DFT results

At the WC level, CaTiF<sub>6</sub> (No. 225) (+1% biaxial strain in the (001) plane) (remark: doubtful) shows an average electron effective mass of 4.46 m0.
According to DFT-r2SCAN, SiC<sub>2</sub>N<sub>4</sub> (No. 224) (+3% biaxial strain in the (001) plane) (remark: doubtful) has an average electron effective mass of 0.77 m0.
According to DFT-r2SCAN, MnFe<sub>7</sub> (No. 139) (+5.4% shear strain between [100] and [001]) has a net spin moment of 2.07 Bohr magnetons per atom.
According to DFT-HSE06, LuWN<sub>3</sub> (No. 12) has a calculated band gap of 1.35 eV.
At the DFT (LDA) level, BaCaRuAlO<sub>6</sub> (No. 216) (remark: not the ground state) shows a net spin moment of 0.14 Bohr magnetons per atom.
According to PET-MAD-S 1.6 (machine-learned potential), Nb<sub>3</sub>Mo<sub>7</sub> (No. 12) (remark: without LO-TO splitting) has a top zone-centre optical mode of 223 cm⁻¹.
According to rSCAN, Ti<sub>2</sub>Ta<sub>2</sub>Cr<sub>2</sub>C<sub>3</sub> (No. 12) (remark: doubtful: it includes the strain energy of another functional's geometry) has a ΔH<sub>f</sub> of -0.46 eV atom⁻¹.
According to DFT-r2SCAN, BaScCuSe<sub>3</sub> (No. 63) (+1.5% uniaxial strain along [100]) has an a-axis lattice constant of 4.126 angstrom, a length of lattice vector b of 13.84 angstrom, a c of 10.24 angstrom, a density ρ of 5.482 g/cm^3, an average nearest-neighbour interatomic distance of 2.618 angstrom and a minimum first-shell distance around Sc of 2.717 angstrom.
At the MACE-MPA-0 (machine-learned potential) level, K2OsBr6 (Fm-3m) (-1% uniaxial strain along [111]) shows a ΔE vs. the undeformed cell of 0.151 meV/atom and an axial stress under uniaxial loading (tensile positive) of -0.143 GPa.
According to DFT-r2SCAN, Rb<sub>2</sub>MnF<sub>4</sub> (No. 139) has a net spin moment of 0.71 Bohr magnetons per atom.
According to DFT-HSE06, In<sub>2</sub>ZnSnSe<sub>4</sub> (No. 121) has a volume per atom of 27.2 Å3/atom.
According to DFT-PBEsol, Ag<sub>4</sub>Sn<sub>3</sub>Se<sub>8</sub> (No. 166) (-1.6% biaxial strain in the (11-20) plane) has a volume per atom of 23.9 Å3/atom.
According to EAM (force field), Fe<sub>7</sub>Co<sub>2</sub> (No. 164) (+0.5% biaxial strain in the (0001) plane) has a volume per atom of 11.7 Å3/atom.
According to DFT-PBEsol, CsRbPtH<sub>4</sub> (No. 119) has an average electron effective mass of 0.66 m0.
At the DFT (LDA) level, TiMoRu<sub>2</sub> (No. 123) shows a mean carrier speed at the Fermi energy of 4.186 10⁵ m/s.
According to MS-PBEl, Hf<sub>3</sub>Ge<sub>2</sub> (No. 127) (at 10 GPa) has an electronic density of states near the Fermi level (within about 0.2 eV) of 0.659 states/eV per atom.
At the HSE06+D3(BJ) level, SnPt<sub>3</sub>Te<sub>8</sub> (No. 164) (+1% biaxial strain in the (0001) plane) shows a calculated band gap of 0.00 eV.
According to r2SCAN+D3(BJ), tetragonal CHN (at 2 GPa) has an average electron effective mass of 1.33 m0.
At the GFN1-xTB (tight binding) level, In<sub>5</sub>Ga<sub>2</sub>N<sub>7</sub> (No. 160) shows a bulk modulus K of 82 GPa.
At the MACE-MPA-0 (machine-learned potential) level, LaHfNO<sub>2</sub> (No. 51) shows a frequency of the lowest Γ-point optical mode (negative values denote imaginary frequencies) of -222.1 cm⁻¹.
According to DFT-PBEsol, MoCr<sub>2</sub>Ge (No. 40) has a volume per atom of 12.8 Å3/atom.
At the LDA+U level, CsK2MnS4 (I-42m) shows a calculated band gap of 0.82 eV.
At the DFT-PBEsol level, wurtzite GaP (No. 186) (+3% shear strain between [1-100] and [0001]) (remark: doubtful) shows an average electron effective mass of 0.18 m0. Measurements on GaP (F-43m) find an electron mass of 0.25 m_e (n-type, cyclotron mass, B along [100], pulsed-field cyclotron resonance).
According to HSEsol, Be<sub>2</sub>CdHgSe<sub>4</sub> (No. 121) has a calculated minimum direct band gap of 1.974 eV.
At the DFT-PBEsol level, wolframite InTaO<sub>4</sub> (No. 13) shows a polycrystalline shear wave velocity of 2.949 km/s and a Debye temperature from elastic wave velocities of 428.4 K.
According to r2SCAN+rVV10, CrMn2Cl6 (C2/m) (remark: doubtful) has an average electron effective mass of 2.66 m0.
According to DFT-PBEsol, Zr<sub>4</sub>NO (No. 109) (-3% uniaxial strain along [001]) (remark: doubtful: the average over energy may be far from the value at the Fermi level itself, and can even change the other way) has an electronic density of states near the Fermi level (within about 0.4 eV) of 0.502 states/eV per atom.
According to DFT-HSE06, K<sub>2</sub>O (No. 166) has an average electron effective mass of 0.63 m0.
According to MACE-MPA-0 (machine-learned potential), TaIrAgAl (No. 216) has a ΔH<sub>f</sub> of -0.22 eV atom⁻¹.
According to optB88-vdW, Co<sub>3</sub>Pd<sub>2</sub>Ge<sub>3</sub> (No. 156) has a net spin moment of 0.24 Bohr magnetons per atom.
At the r2SCAN+rVV10 level, TiRu2MoN4 (P3m1) shows an electronic density of states near the Fermi level (within about 0.2 eV) of 0.674 states/eV per atom.
At the PET-MAD-S 1.6 (machine-learned potential) level, Ag<sub>3</sub>In<sub>5</sub> (No. 8) shows a frequency of the lowest Γ-point optical mode (negative values denote imaginary frequencies) of 23.06 cm⁻¹.